Task: estimate the detailed balance with unit sticking on r²SCAN+rVV10//rev-vdW-DF2 result for CH3C(O)CHCCH2 adsorbed on η2-CuAl(001) terminated by Al and Cu (axes b < c < a) (remark: the same calculation in rev-vdW-DF2 missed its lab check on binding energies).
Answer: log10 of the desorption rate constant in s⁻¹ (200 °C) -16.7, log10 of the desorption rate constant in s⁻¹ (300 °C) -10.4 and log10 of the desorption rate constant in s⁻¹ (400 °C) -6.1

Q: What does detailed balance with unit sticking on rev-vdW-DF2 give for Ni(acac)2 adsorbed on Al-terminated Ni2Al3(10-11) (acac: acetylacetonate) (remark: this method missed its lab check on binding energies)?
A: The log10 of the desorption rate constant in s⁻¹ (200 °C) is -39.5, the log10 of the desorption rate constant in s⁻¹ (300 °C) is -29.3 and the log10 of the desorption rate constant in s⁻¹ (400 °C) is -22.1.

Task: estimate the detailed balance with unit sticking on r²SCAN+rVV10//rev-vdW-DF2 result for Al(C2H5)2(dmap) adsorbed on Al/Cu-terminated θ-CuAl2(101) (dmap: 1-dimethylamino-2-propoxide) (remark: the same calculation in rev-vdW-DF2 missed its lab check on binding energies).
Answer: log10 of the desorption rate constant in s⁻¹ (200 °C) 0.1, log10 of the desorption rate constant in s⁻¹ (300 °C) 3.3 and log10 of the desorption rate constant in s⁻¹ (400 °C) 5.5

Q: What does detailed balance with unit sticking on optB88-vdW//rev-vdW-DF2 give for CH3CHCHC(CH3)O on Al/Ru-terminated RuAl(110) (remark: the same calculation in rev-vdW-DF2 missed its lab check on binding energies)?
A: The log10 of the desorption rate constant in s⁻¹ (200 °C) is -5.7, the log10 of the desorption rate constant in s⁻¹ (300 °C) is -1.3 and the log10 of the desorption rate constant in s⁻¹ (400 °C) is 1.7.

Task: estimate the detailed balance with unit sticking on optB88-vdW//rev-vdW-DF2 result for Al(MeCp)I2 adsorbed on Al-terminated D023-ZrAl3(110) (remark: the same calculation in rev-vdW-DF2 missed its lab check on binding energies; some starts fell apart, so it may be short-lived).
Answer: log10 of the desorption rate constant in s⁻¹ (200 °C) -8.1, log10 of the desorption rate constant in s⁻¹ (300 °C) -3.6 and log10 of the desorption rate constant in s⁻¹ (400 °C) -0.4